DFT results

compound	symmetry	case	method	remark	result
rhombohedral YOF	R-3m	interstitial W	DD-RSH-CAM	a lower state may be missing; a charge may not be stable; this method missed its lab check on levels	emission width at 300 K (electron capture at charge +3) 0.63 eV
rhombohedral barium titanate	-	indium substituting for barium (In_Ba)	DD-RSH-CAM	a charge may not be stable; this method missed its lab check on levels	emission width at 300 K (hole capture at charge 0) 0.66 eV
ScAl7N8	Cm	interstitial Ta, an ordered alloy	DD-RSH-CAM	a lower state may be missing; this method missed its lab check on levels	emission width at 300 K (hole capture at charge +2) 0.60 eV
cubic boron nitride	F-43m, no. 216	titanium substituting for boron (Ti_B)	DD-RSH-CAM	this method missed its lab check on levels	emission width at 300 K (hole capture at charge 0) 0.63 eV
wurtzite aluminum nitride	-	carbon interstitial (C_i)	DD-RSH-CAM	a lower state may be missing; this method missed its lab check on levels	emission width at 300 K (hole capture at charge 0) 0.91 eV
B-tantalum pentoxide	C2/c, no. 15	boron interstitial (B_i)	DD-RSH-CAM	a lower state may be missing; a less sure level; this method missed its lab check on levels	emission width at 300 K (hole capture at charge +2) 0.71 eV
cubic ordered In0.75Al0.25As	P-43m, no. 215	molybdenum substituting for indium (Mo_In), alloy with ordered site occupancies	hybrid DFT (HSE06)	-	emission width at 300 K (hole capture at charge 0) 0.25 eV
orthorhombic ordered Hf0.5Zr0.5O2	Cmmm, no. 65	tungsten substituting for zirconium (W_Zr)	hybrid DFT (HSE06)	-	emission width at 300 K (hole capture at charge +1) 0.74 eV
zinc-blende aluminum arsenide	F-43m, no. 216	silver substituting for aluminum (Ag_Al)	hybrid DFT (HSE06)	may be too deep	emission width at 300 K (electron capture at charge -1) 0.24 eV
alpha-quartz silica	-	niobium substituting for silicon (Nb_Si)	hybrid DFT (HSE06)	this method missed its lab check on levels	emission width at 300 K (hole capture at charge 0) 0.89 eV
Dy2O3	Ia-3	interstitial Ta	hybrid DFT (HSE06)	a lower state may be missing; an unsure finite-size correction; a charge may not be stable; this method missed its lab check on levels	emission width at 300 K (hole capture at charge +4) 0.69 eV
cubic strontium titanate	-	yttrium substituting for strontium (Y_Sr)	DD-RSH-CAM	this method missed its lab check on levels	emission width at 300 K (hole capture at charge 0) 0.65 eV